| compound | symmetry | system | functional | density of electronic states g(E) within roughly 0.2 eV on either side of the Fermi level [states/eV per atom] |
|---|---|---|---|---|
| (001) NiNb2Ge2 surface | C2/m | 8.2-Å-thick slab | GGA-PBEsol | 0.560 |